First-principles data

We ran r2SCAN+rVV10 on monoclinic (P21/c) Hf0.5Zr0.5O2 where La occupies 12.5% of the cation sites and F occupies 6.25% of the anion sites (zero stress, one Hf14Zr14La4O60F4 special quasirandom structure (SQS)) and found that its average bond length l_av of Zr is 2.145 Å.